We ran HSE06 on WHfTeS3 (space group Cm) (remark: doubtful: it includes the strain energy of another functional's geometry) and found that its formation energy referenced to the Cm phases of WHfTe4 and WHfS4 is 8.450 meV per atom.